compound & space group & method & result \\
\hline
C$_5$H$_4$O$_3$ & P2$_1$/c, monoclinic & r2SCAN+rVV10 & average electron effective mass 6.40 m_e \\
Ba$_2$AuS$_3$ & Immm, orthorhombic & r2SCAN+rVV10 & N(E$_F$) with SOC 0.07 per eV per atom \\